First-principles data

r²SCAN on HSE06 geometries gives a pair made of hafnium-site niobium and hafnium-site silicon in m-HfO2 (charge -1, spin 1, about C1 symmetry, nucleus: O with 1 Si at 1.86 Å, 2 Hf at 2.23 to 2.36 Å and 1 Nb at 2.24 Å, 2.24 Å from the atom with the most spin) a quadrupole coupling eQVzz/h of ¹⁷O of -3.93 MHz and a net spin on the atom (in its Voronoi cell) of 0.048 electrons.

HSE06 ΔSCF gives an O atom (bonded to 2 Si at 1.62 to 1.65 Å with an angle of 135°; 3.3 Å from the defect's centre; 1.1 Å into the amorphous SiO2 from the interface) at a Si vacancy (charge 0; 2.0 Å into the Si0.75Ge0.25 from the interface) in a stack of SiO2 on Si0.75Ge0.25(001) strained to Si (remark: atoms' shifts narrowly missed their lab check; one small model of the interface; the alloy is an ordered stand-in; atoms move off their sites) a core-level O 1s binding-energy shift (relative to the same atom without the defect) of 0.41 eV.

HSE06 on r²SCAN geometries predicts that interstitial H at the perfect screw dislocation in InP (F-43m) (Burgers vector 1/2⟨110⟩, line along ⟨110⟩, core structure: glide set, reconstructed with a double period, one defect per 16.7 Å of line) (remark: the same calculation in r2SCAN missed its lab check in Si) has a binding energy to the dislocation (positive if they attract, Fermi level 0.55 eV above the valence band) of 1.03 eV and a binding energy to the dislocation (positive if they attract, Fermi level 1.25 eV above the valence band) of 1.46 eV.

ωB97M-V//ωB97X-D3(BJ) gives the gas-phase dissociation Mg(NH2)(NHtBu)⁺ → Mg(NH2) + NHtBu⁺ (rearranged) (remark: not checked against measurements) a dissociation energy at 0 K of 0.80 eV.

HSE06 ΔSCF on r²SCAN+rVV10 geometries predicts that an O atom (bonded to N and Si of the surface) of reacted atomic O (turned into H2NO (with NH2 from the slab, on Si)) on NH2-functionalized α-cristobalite SiO2(101) (4.9 groups/nm²) (coverage 0.61 per nm²) (remark: not checked against measurements; one of several forms of this termination; the surface is metastable, as it has a lower form; other products may be lower) has a core-level O 1s binding-energy shift (relative to O bonded to 2 H in gaseous H2O) of -2.76 eV.

harmonic transition-state theory on optB88-vdW//rev-vdW-DF2 gives the reaction Al(CH3CH(CH2)CH3)2(dmap)* → Al(CH3CH(CH2)CH3)(dmap)* + CH3CH(CH2)CH3* on Al/Cu-terminated θ-CuAl2(101) (dmap: 1-dimethylamino-2-propoxide) (remark: the same calculation in rev-vdW-DF2 missed its lab check on barriers) a log10 of the forward rate constant in s⁻¹ (200 °C) of 2.2, a log10 of the forward rate constant in s⁻¹ (300 °C) of 3.9, a log10 of the forward rate constant in s⁻¹ (400 °C) of 5.2, a log10 of the backward rate constant in s⁻¹ (300 °C, per site at unit coverages) of 0.7 and a log10 of the reaction probability per collision from the gas (300 °C) of 0.0.

HSE06 predicts that Sb on Mg's site in MgZn3Se4 (P-43m) (an ordered alloy) (remark: a charge may not be stable; the host's gap may be too narrow) has a transition level above valence band (+3/+2) of 0.17 eV, a transition level below conduction band (+3/+2) of 2.46 eV, a transition level above valence band (0/-1) of 2.54 eV and a transition level below conduction band (0/-1) of 0.10 eV.

r²SCAN on r²SCAN+rVV10 geometries predicts that a C atom (in C7H12HfNO; bonded to H, 2 C and Hf; one of 5 alike) of the adsorbed product of the step O-Hf(C5H5)(NMe2)2* + H2O → O-Hf(C5H5)(NMe2)(OH)* + HNMe2 (earlier: HfCp(NMe2)3 binds at O-H and loses NMe2 as HNMe2) on (0001)-oriented hexagonal La2O3 with a hydroxylated surface carrying 10.0 OH sites per nm² (coverage 0.83 per nm²) (remark: one of several forms of this termination; the surface is metastable, as it has a lower form; the product may have lower forms) has a Bader charge of C (ground state) of -0.24 e and a range of the initial-state C 1s shifts over the like atoms (highest less lowest) of 0.11 eV.

optB88-vdW//rev-vdW-DF2 predicts that the reaction CH3I* → CH3* + I* on Al-terminated D023-ZrAl3(110) (remark: the same calculation in rev-vdW-DF2 missed its lab check) has an activation barrier from the adsorbed reactant of 0.45 eV and an energy of the transition state relative to the gas-phase reactant of -0.09 eV.

HISS gives interstitial hydrogen near the interface between amorphous La2O3 and the underlying amorphous SiO2 (3.1 Å into the amorphous La2O3 from interface 1, bonded to 1 La + 1 O at charge +1, bonded to 3 La at charge -1) (remark: one site in one model; shallow levels aren't counted) a stable charge with the Fermi level at the VBM of amorphous La2O3 of 1 e and a stable charge with the Fermi level at the CBM of amorphous La2O3 of -1 e.

r²SCAN+rVV10 gives a 3-atom Sn cluster on single-layer hexagonal BN (unreacted with the surface) (remark: this method missed its lab check) an energy of the heaped or upright form less the flat-lying form of 0.10 eV.

optB88-vdW//rev-vdW-DF2 predicts that CH3O on Rh(211) with 2.8 preadsorbed CH2CHCH2 per nm² (1.07 nm² cell) (remark: the same calculation in rev-vdW-DF2 missed its lab check on clean surfaces) has a formation energy (against CH4(g), H2O(g) and H2(g)) of 0.60 eV and a change in adsorption energy from the clean surface (positive if weaker) of 0.29 eV.

ωB97M-V without VV10//ωB97X-D3(BJ) predicts that gaseous Sc(NH2)(NEtMe)2 (name: amidobis(ethylmethylamido)scandium) (remark: not checked against measurements) has a mean static electronic polarizability of 21.3 Å³.

r²SCAN with HSE06 band edges gives indium-site cobalt in cubic ordered In0.25Al0.75P (P-43m) (an ordered alloy) (remark: this method missed its lab check on levels) a zero phonon line (electron capture at charge 0) of 1.73 eV, a relaxation energy (electron capture at charge 0) of 0.24 eV, a mean phonon energy (electron capture at charge 0) of 37 meV, a lower bound on the Huang Rhys factor (electron capture at charge 0) of 6.5, a classical barrier to nonradiative capture (electron capture at charge 0) of 2.34 eV and an emission width at 300 K (electron capture at charge 0) of 0.28 eV.

ωB97X-D3(BJ) predicts that MoBr4 + SiF2 → Mo(SiBrF2)Br3 (insertion, gas phase) has a Mo-Br distance (reacting bond in the first reactant) of 2.36 Å, a Mo-Br Mayer bond order (reacting bond in the first reactant) of 1.17 and a Hirshfeld charge on the Mo in the first reactant of 0.49 e.

optB88-vdW//rev-vdW-DF2 predicts that an adlayer of PtCp on Pt(111) (1.69 nm² cell) (remark: not checked against measurements; lies above a mixture of thinner and denser layers in rev-vdW-DF2) has a mean formation energy per adsorbate (1.8 per nm², against Pt(s), CH4(g) and H2(g)) of 5.17 eV and a mean formation energy per adsorbate (3.0 per nm², against Pt(s), CH4(g) and H2(g)) of 5.32 eV.